1. [Hf(C6H6NO6)(OH)(H2O)3] in aqueous solution, dodecahedral, singlet, ligand bound by 1 amine N and 3 carboxyl O; ligand, in any protonation state: nitrilotriacetate: ωB97M-V/SMD//B3LYP-D4 with no outer waters intrinsic atomic orbital (IAO) charge of the Hf atom 1.70 e, intrinsic atomic orbital charge on the nitrilotriacetate ligand -1.81 e, net charge of the coordinated OH group in the intrinsic atomic orbital basis -0.48 e, average intrinsic atomic orbital (IAO) charge per coordinated water molecule 0.20 e, highest IAO charge on any H atom 0.444 e